Computed values

According to PET-MAD-S 1.6 (machine-learned potential), Ti3W2Si3 (titanium tungsten silicide) (P6_3/mcm) has a G_VRH of 103.4 GPa, a Hill-averaged Young's modulus of 260.9 GPa, an elastic stiffness c11 of 350.0 GPa, an elastic stiffness c12 of 145.9 GPa, an elastic stiffness c13 of 62.65 GPa and an elastic stiffness c33 of 403.5 GPa.

At the optB88-vdW level, the (11-20) surface of ordered Ga0.6Al0.4P (R3m) (7.8 Å thick layer) shows a calculated energy band gap of 1.38 eV.